* MnNp2I8 in C2/m: r2SCAN+U+rVV10 E_f -1.25 eV atom⁻¹
* monoclinic calcium gallate: HSE06 calculated smallest direct band-gap energy Eg,dir 4.88 eV, calculated fundamental gap including spin–orbit effects 4.88 eV
* Cs2BrClF8 in Immm: r²SCAN a-axis hole effective mass 5.3 m₀, b-axis hole mass mh,b 10 m₀, hole eff. mass (c direction) 50 m₀
* BiGaIr2S6 in P21/m: r²SCAN Pugh's ratio B/G 1.78, longitudinal wave speed cL 3.94 km/s, speed of sound (transverse waves) 2.23 km/s, average elastic wave velocity vm 2.48 km/s, T_Debye 272 K, lower limit of lattice thermal conductivity 0.63 W/(m·K)
* LiCuPtO4 in Imma: HSE06 calculated smallest direct band-gap energy Eg,dir 2.08 eV, calculated fundamental gap including spin–orbit effects 1.91 eV
* C11H8Cl2N2OS in P-1: r2SCAN+SOC VB spin splitting 0.00 meV, linear-in-k valence-band spin-splitting parameter 0.00 eV Å, magnitude of the conduction-band spin splitting 0.00 meV, spin-splitting coefficient αCB 0.00 eV Å
* CsRb4CuP2 in P63/mmc: r2SCAN+rVV10 shifted to the HSE06 gap RI at 589 nm (polarization ⊥ c) 2.97, real part of the refractive index for E ∥ c at 589 nm 3.69
* MgPd6Al in P4/mmm: r²SCAN real part of the dielectric constant at a wavelength of 633 nm -6.0, dielectric loss factor ε″ at 633 nm wavelength 23
* Zr4Au3In in P4/mmm: r²SCAN shear modulus G 46.2 GPa, elastic modulus (E) 122 GPa, Poisson's ratio σ 0.32, mass density 11 g/cm3, incompressibility K 113 GPa, AU 1.1
* GaMo4Se4S4 in F-43m: r2SCAN shifted to the HSE06 gap RI (long-wavelength limit) 3.33, electronic part of the relative permittivity (εel) 11.1, index of refraction at 589 nm 3.77, direct absorption onset at α = 1 μm⁻¹ 1.00 eV, calculated absorption onset relative to the band gap 0.01 eV, direct absorption onset at α = 10 μm⁻¹ 1.25 eV
* CoNiGa2 in Fm-3m: r²SCAN bulk modulus B0 172 GPa
* Pb4(CO3)Cl6·H2O in P2_1/m: HSE06 calculated smallest direct band-gap energy Eg,dir 4.70 eV, calculated fundamental gap including spin–orbit effects 4.00 eV, calculated smallest direct gap including spin–orbit coupling (SOC) 4.04 eV